First-principles data

FeB7As8O32 (I-4)
functional: r²SCAN+U
bulk modulus: 52 GPa

TaVO5 (Pnma, no. 62), start: r²SCAN
functional: G0W0@r²SCAN
smallest direct energy gap from single-shot GW with r²SCAN orbitals and eigenvalues: 4.02 eV
energy difference between the lowest direct and fundamental quasiparticle gaps (G₀W₀, r²SCAN starting point): 0.03 eV

K2BiPaO6 (Fm-3m, no. 225)
functional: DFT (r2SCAN)
total magnetic moment per atom: 0.00 μB/atom

CsKAgNbS4 (I-4, no. 82)
functional: r²SCAN+rVV10
electron DOS mass: 0.76 m₀
density of states effective mass of holes m_dh: 3.64 m₀
minimum energy separation to the next conduction band for states near the CBM: 0.54 eV
electron effective mass in the lightest direction: 0.62 m₀
electron effective mass in the heaviest direction: 0.91 m₀
energy separation between the CBM and the opposite-spin conduction band edge: 0.00 eV